Task: estimate the DFT-LDA result for Rb3SeO4H [P-43m].
Answer: stiffness matrix element C44 17.04 GPa, Poisson's ratio (Voigt–Reuss–Hill average) 0.303, longitudinal sound velocity v_l (polycrystalline) 3.740 km s⁻¹, transverse acoustic velocity v_T in polycrystalline form 1.988 km s⁻¹ and elastic-constant Debye temperature T_D 242.4 K

Q: What does TPSSh give for NaCrTiS₄ [No. 8]?
A: The computed band gap is 0.97 eV.

Q: What does DFT-LDA give for Ni₂CuIn [No. 123]?
A: The volume is 12.3 A^3/atom.

Task: estimate the r²SCAN result for gallium monoxide (GaO) [No. 186].
Answer: mass per unit volume 5.350 g/cm^3, average distance from each atom to its closest neighbor 2.016 Å, unit-cell parameter a 3.128 Å, unit cell dimension c 6.282 Å and smallest separation between any gallium atom and another atom 2.016 Å

Q: What does rigid-ion Morse (force field) give for Ba₃NiO₄ [No. 167] ([112̄0] axis strained uniaxially by -2.4%)?
A: The strain energy per atom is 3.243 meV/atom and the stress along the uniaxial loading direction (positive for tension) is -2.356 GPa.

Q: What does DFT-LDA give for MgZn₃S₂Se₂ [No. 5]?
A: The volume is 21.1 A^3/atom.

Task: estimate the r²SCAN result for CdIn2SnO6 [R3] (+3% uniaxial strain along [1-100]).
Answer: low-frequency dielectric constant 12.6

Q: What does HSE give for CaC4Se4 [I41/amd]?
A: The computed minimum direct energy gap is 1.751 eV.